When a ScSe contact on Ga₂AsSb(001) is calculated with r²SCAN, the interface energy is 0.04 J/m².
When a Hf contact on AlP(001) is calculated with r²SCAN, the interface energy is -0.08 J/m².
We ran r²SCAN on a TaC contact on c-BN(001) and found that its interface energy is 3.64 J/m².
When a Pd₂Si contact on Ga₂AsP(110) is calculated with r²SCAN, the interface energy is 1.07 J/m².
We ran r²SCAN on a LaSi contact on Ge(100) and found that its interface energy is -0.27 J/m².
We ran r²SCAN on a NbIr₃ contact on AlN(0001̄) and found that its interface energy is 2.55 J/m².
We ran r²SCAN on an YRh₂ contact on SiGe(110) and found that its interface energy is -0.18 J/m².
When a Mg₃La contact on AlGaN₂(0001) is calculated with r²SCAN, the interface energy is 0.17 J/m².